First-principles data

With BLYP, we obtain for BP (space group Fm-3m) (remark: doubtful: it includes the strain energy of another functional's geometry) a total energy per atom referenced to the zinc-blende (B3) structure of 1267 meV/atom.
With r²SCAN+D3(BJ), we obtain for BCT-ZnO a total energy per atom referenced to the zinc-blende (B3) structure of 29.25 meV/atom.